- Hf<sub>3</sub>TiC<sub>4</sub> (hafnium titanium carbide) (No. 47), (001) plane strained biaxially by +2%: PET-OMAD-S (machine-learned potential) total energy per atom referenced to zero strain 14.38 meV per atom, direction-averaged in-plane stress σ<sub>ip</sub> (positive for tension) 9.545 GPa
- ilmenite AgBiO<sub>3</sub>, (0001) plane strained biaxially by -1.6%: DFT (PBEsol) total energy per atom referenced to zero strain 3.925 meV per atom, direction-averaged in-plane stress σ<sub>ip</sub> (positive for tension) -2.697 GPa
- FOTi (No. 166), +1% biaxial strain parallel to (0001), zero out-of-plane strain: PET-OMat-S (machine-learned potential) total energy per atom referenced to zero strain 2.447 meV per atom, direction-averaged in-plane stress σ<sub>ip</sub> (positive for tension) 3.733 GPa
- cubic perovskite BaO<sub>3</sub>Zr, -2% strain applied along the [111] axis: DFT (LDA) total energy per atom referenced to zero strain 4.306 meV per atom, stress along the uniaxial loading direction (positive for tension) -4.856 GPa
- HfZr<sub>2</sub>TiO<sub>8</sub> (hafnium zirconium titanium oxide) (No. 35), +2.4% biaxial strain parallel to (001), zero out-of-plane strain: DFT (PBEsol) total energy per atom referenced to zero strain 18.22 meV per atom, direction-averaged in-plane stress σ<sub>ip</sub> (positive for tension) 9.503 GPa
- AlAsGa<sub>2</sub>Sb<sub>2</sub> (No. 156), (0001) plane strained biaxially by +1.5%: WC total energy per atom referenced to zero strain 4.487 meV per atom, direction-averaged in-plane stress σ<sub>ip</sub> (positive for tension) 1.734 GPa
- LaBiAl<sub>2</sub>O<sub>6</sub> (lanthanum bismuth aluminum oxide) (No. 132), +0.5% strain applied along the [100] axis: PET-OMat-S+D3(BJ) (machine-learned potential) total energy per atom referenced to zero strain 0.253 meV per atom, stress along the uniaxial loading direction (positive for tension) 1.474 GPa
- In5AlN6 (R3), -2.4% biaxial strain in the (0001) plane: PET-OMAD-S (machine-learned potential) total energy per atom referenced to zero strain 14.71 meV per atom, direction-averaged in-plane stress σ<sub>ip</sub> (positive for tension) -6.847 GPa
- rock-salt MgSe (No. 225), +1.5% axial strain along [110] at fixed cross-section: PET-OMat-S+D3(BJ) (machine-learned potential) total energy per atom referenced to zero strain 1.693 meV per atom, stress along the uniaxial loading direction (positive for tension) 1.806 GPa
- CoNi4Si10 (R-3m), -2.25% uniaxial strain along [0001], other dimensions held: GFN1-xTB (tight binding) total energy per atom referenced to zero strain 3.271 meV per atom, stress along the uniaxial loading direction (positive for tension) -3.499 GPa
- GeO<sub>6</sub>Si<sub>2</sub> (No. 21), +2% biaxial strain parallel to (001), zero out-of-plane strain: PET-OMAD-S+D3(BJ) (machine-learned potential) total energy per atom referenced to zero strain 8.563 meV per atom, direction-averaged in-plane stress σ<sub>ip</sub> (positive for tension) 4.612 GPa
- HfZrN<sub>2</sub> (hafnium zirconium nitride) (No. 123), (001) plane strained biaxially by +1%: SevenNet-l3i5 (machine-learned potential) total energy per atom referenced to zero strain 3.962 meV per atom, direction-averaged in-plane stress σ<sub>ip</sub> (positive for tension) 5.195 GPa
- 8H-CSi, (0001) plane strained biaxially by +0.8%: MACE-MPA-0 (machine-learned potential) total energy per atom referenced to zero strain 2.393 meV per atom, direction-averaged in-plane stress σ<sub>ip</sub> (positive for tension) 4.483 GPa
- sulphotsumoite (Bi<sub>3</sub>STe<sub>2</sub>), (0001) plane strained biaxially by -2.4%: PBE+D3+SOC total energy per atom referenced to zero strain 8.169 meV per atom, direction-averaged in-plane stress σ<sub>ip</sub> (positive for tension) -1.727 GPa
- WMoSe<sub>4</sub> (tungsten molybdenum selenide) (No. 51), (100) plane strained biaxially by +3%: PBE+D3(BJ) total energy per atom referenced to zero strain 23.27 meV per atom, direction-averaged in-plane stress σ<sub>ip</sub> (positive for tension) 6.083 GPa
- Bi<sub>2</sub>Se<sub>2</sub>Te, 2D form, isotropic in-plane strain of -1%: DFT (LDA) total energy per atom referenced to zero strain 1.637 meV per atom, average in-plane stress (tensile positive) -0.851 N/m
- CdZnO<sub>2</sub> (cadmium zinc oxide) (No. 115), shear strain of +4.5% between the [110] and [001] directions: PET-OMAD-S (machine-learned potential) total energy per atom referenced to zero strain 3.314 meV per atom, shear stress σ<sub>s</sub> 1.667 GPa
- Hf5S6Se4 (P3m1), -1% biaxial strain in the (0001) plane: PBE+D3(BJ) total energy per atom referenced to zero strain 2.718 meV per atom, direction-averaged in-plane stress σ<sub>ip</sub> (positive for tension) -1.569 GPa
- Sc2In3AlN6 (Amm2), -1.5% uniaxial strain along [010]: PET-MAD-S 1.6 (machine-learned potential) total energy per atom referenced to zero strain 1.996 meV per atom, stress along the uniaxial loading direction (positive for tension) -3.873 GPa
- rock-salt MgTe, +1.5% biaxial strain parallel to (001), zero out-of-plane strain: DFT (PBEsol) total energy per atom referenced to zero strain 4.207 meV per atom, direction-averaged in-plane stress σ<sub>ip</sub> (positive for tension) 1.702 GPa
- GaAl<sub>7</sub>As<sub>8</sub> (gallium aluminum arsenide) (No. 115), (001) plane strained biaxially by +1%: DFT (PBEsol) total energy per atom referenced to zero strain 1.506 meV per atom, direction-averaged in-plane stress σ<sub>ip</sub> (positive for tension) 1.049 GPa
- wurtzite ClCu, -1% strain applied along the [1-100] axis: PBE+D3(BJ) total energy per atom referenced to zero strain 0.063 meV per atom, stress along the uniaxial loading direction (positive for tension) -0.137 GPa
- InGaZnO<sub>4</sub> (indium gallium zinc oxide) (No. 160), (0001) plane strained biaxially by +1%: PET-MAD-S 1.6 (machine-learned potential) total energy per atom referenced to zero strain 1.929 meV per atom, direction-averaged in-plane stress σ<sub>ip</sub> (positive for tension) 2.625 GPa
- Ba2SrTi3O9 (P3m1), -0.75% biaxial strain in the (001) plane: MACE-MPA-0 (machine-learned potential) total energy per atom referenced to zero strain 0.739 meV per atom, direction-averaged in-plane stress σ<sub>ip</sub> (positive for tension) -1.599 GPa
- Ge<sub>3</sub>N<sub>8</sub>Si<sub>2</sub>Sn (No. 6), +1.5% biaxial strain parallel to (001), zero out-of-plane strain: PET-OMat-S (machine-learned potential) total energy per atom referenced to zero strain 5.522 meV per atom, direction-averaged in-plane stress σ<sub>ip</sub> (positive for tension) 4.582 GPa
- TiSe (titanium selenide) (No. 194), (0001) plane strained biaxially by -2.4%: SevenNet-l3i5 (machine-learned potential) total energy per atom referenced to zero strain 12.81 meV per atom, direction-averaged in-plane stress σ<sub>ip</sub> (positive for tension) -5.483 GPa
- MnAs (manganese arsenide) (No. 62), -1.5% biaxial strain parallel to (001), zero out-of-plane strain: DFT (PBEsol) (remark: doubtful) total energy per atom referenced to zero strain 6.948 meV per atom
- Li<sub>3</sub>Co<sub>2</sub>NiO<sub>6</sub> (lithium cobalt nickel oxide) (No. 12), (001) plane strained biaxially by +1.6%: PET-OMat-S (machine-learned potential) total energy per atom referenced to zero strain 3.011 meV per atom, direction-averaged in-plane stress σ<sub>ip</sub> (positive for tension) 3.623 GPa
- TiTaNbRu3 (Pmm2), -2.25% biaxial strain in the (001) plane: DFT (r2SCAN) (remark: doubtful) total energy per atom referenced to zero strain 16.58 meV per atom
- AsGa<sub>4</sub>P<sub>2</sub>Sb (No. 25), (100) plane strained biaxially by -1%: GFN1-xTB (tight binding) total energy per atom referenced to zero strain 1.942 meV per atom, direction-averaged in-plane stress σ<sub>ip</sub> (positive for tension) -1.293 GPa
- Co-Ni-Cu compound CoNi<sub>2</sub>Cu (No. 12), (001) plane strained biaxially by -1%: PET-OMat-S (machine-learned potential) total energy per atom referenced to zero strain 2.014 meV per atom, direction-averaged in-plane stress σ<sub>ip</sub> (positive for tension) -2.993 GPa
- Au<sub>2</sub>BiScO<sub>4</sub> (gold bismuth scandium oxide) (No. 164), +1.5% biaxial strain parallel to (0001), zero out-of-plane strain: SevenNet-l3i5 (machine-learned potential) total energy per atom referenced to zero strain 4.141 meV per atom, direction-averaged in-plane stress σ<sub>ip</sub> (positive for tension) 2.621 GPa